Computed values

Task: estimate the r2SCAN+D4 result for β-acetonitrile (C2H3N) (remark: doubtful).
Answer: mh* (harmonic average over directions) 1.893 m₀